| compound | space group | system | theory | remark | result | experiment |
|---|---|---|---|---|---|---|
| TiYSi2O7 | C2, #5 | hydrogen-for-oxygen substitution (HO) (site 2 of 4), 7.14% H | HSEsol | - | computed largest energy gap near the Fermi level 2.569 eV; computed E_LUMO − E_HOMO 1.310 eV; total magnetization of the cell 3 μ_B; largest local spin magnetic moment μ_spin 1.290 μ_B | - |
| Cu5Zn2Al intermetallic | - | (100)-oriented slab, about 7 Å thick ({110} on the underlying tetragonal axes), with Sn for the outermost Al | r²SCAN | - | workfunction 4.54 eV | - |
| SnSi6C (010) | Cm, #8 | 3.6 Å film | TM | - | electron affinity 4.23 eV | - |
| zinc aluminum telluride (Zn3Al2Te6) | R3, #146 | - | HSE | - | computed largest energy gap near the Fermi level 2.433 eV; computed E_LUMO − E_HOMO 2.433 eV | - |
| La4GaSb | C2/c | neutral Ga vacancy, 24-atom cell | HSE | - | density of states within about 0.4 eV of the Fermi energy 0.898 states/eV per atom | - |
| titanium tin bismuth nitride (Ti4SnBiN2) | P-6m2, #187 | (11-20) surface plane, 8.0 Å film | AM05 | - | computed Eg 0.00 eV | - |
| YRuSn2 intermetallic | - | (001)-oriented slab, about 11 Å thick (on the ordered crystal's own axes), with Ga for the outermost Sn | r²SCAN | - | computed Eg 0.00 eV | - |
| platinum gold telluride (Pt2AuTe3) | P-3m1, #164 | (0001) surface plane, 10.2 Å film | r²SCAN | - | mean nearest-neighbor separation 2.660 Å; extent of the slab's atomic coordinates along the surface normal 8.045 Å; shortest interatomic contact 2.631 Å | - |
| ordered In0.5Al0.5P0.75As0.25 | Cm, #8 | neutral missing aluminum atom (VAl) (next to 1 As and 3 P), 32-atom cell, from the pure elements | rev-vdW-DF2 | doubtful: it includes the strain energy of another functional's geometry | defect formation energy 2.98 eV | - |
| magnesium nickel oxide (Mg2NiO3) | P-3m1, #164 | (11-20) surface plane, 8.9 Å film | PBEsol+U | doubtful: it includes the strain energy of another functional's geometry | surface energy γ 2.31 J/m2 | - |
| RbSb | P212121 | Sn substituting for Sb (7-fold site), 1 in 16 | DFT-LDA | doubtful: the moment doesn't fit the electron count, so bands are partly filled on this k-mesh | total magnetization of the cell 0.529 μ_B; largest local spin magnetic moment μ_spin 0.298 μ_B | - |
| calcium carbide (CaC12) | P6/mmm, #191 | 2D sheet, 1 layer | HSE06+D3(BJ) | - | computed Eg 0.00 eV | bulk CaC12 (simple cubic): band gap = 0 eV (a metal, no gap) |
| PtAg2 | P2/m | (100) surface, 20.8 Å film | HSE | doubtful: it includes the strain energy of another functional's geometry | surface energy γ 0.96 J/m2 | - |
| strontium cobalt ruthenium germanide (SrCoRuGe2) | I-4m2, #119 | platinum-for-cobalt substitution (PtCo), 1 in 5 | GGA-PBEsol | - | density of states within about 0.4 eV of the Fermi energy 0.489 states/eV per atom | - |
| magnesium gallium arsenide (MgGaAs) | C2, #5 | - | HSE12s | - | computed Eg 0.54 eV | - |
| Y3AgGa12 intermetallic | P4/mmm, #123 | neutral missing yttrium atom (VY) (site 1 of 2), 32-atom cell | r²SCAN | - | mean outward relaxation of the nearest neighbours around the defect -0.118 Å; maximum change in position of a host atom 0.497 Å | - |
| CoNi2 intermetallic | P-3m1, #164 | (0001) surface plane, 6.0 Å film | WC | - | density of states within about 0.2 eV of the Fermi energy 1.373 states/eV per atom; spin polarization near EF -78.12 %; largest local spin magnetic moment μ_spin 1.722 μ_B | - |
| ordered Cd0.8Hg0.2Se0.2Te0.8 | Imm2, #44 | - | r2SCAN+SOC | - | mh* (harmonic average over directions) 0.126 m0 | - |
| SrLiSn intermetallic | P-6m2, #187 | - | vdW-DF3-opt2 | - | density of states within about 0.4 eV of the Fermi energy 0.307 states/eV per atom | - |
| Sr3Hg2SnGe | C2/c | - | PET-MAD-S 1.6 (machine-learned potential) | - | VRH shear modulus G 21.26 GPa; modulus of elasticity (Hill average) 53.33 GPa; highest phonon frequency at q = 0 for the cell used in the calculation 158.9 cm⁻¹; E_mix (ref. Sr3Hg2Sn2 and Sr3Hg2Ge2, both Immm) 7.062 meV per atom; Poisson's ratio (Hill) 0.254; longitudinal acoustic velocity (polycrystalline average) 3.149 km s⁻¹ | - |
| Nb2FeNiSn2 intermetallic | I-42d, #122 | - | HSE | - | crystal density 8.607 g/cm3; mean nearest-neighbor separation 2.524 Å; length of lattice vector a 5.923 Å; c 11.83 Å; mean Ni–neighbor distance (8 nearest neighbors) 2.578 Å | - |
| beryllium zinc telluride (BeZnTe2) | Pna21, #33 | - | MACE-MPA-0+D3(BJ) (machine-learned potential) | without LO-TO splitting | maximum zone-center phonon frequency (no LO-TO splitting) 495 cm⁻¹ | - |
| SrCu4Sn2 intermetallic | I4/mcm, #140 | (101) surface plane, 14.0 Å film | HSE | - | workfunction 3.85 eV | - |
| ordered HgS0.5Te0.5 | I-42d, #122 | neutral antisite tellurium on the mercury sublattice (TeHg), 32-atom cell, from the pure elements | HSE | doubtful: it includes the strain energy of another functional's geometry | defect formation energy 2.13 eV | - |